Simulation summary

At the r2SCAN level, AlO3Rh in P6_3/mmc, #194 shows an energy of formation of -2.1 eV per atom.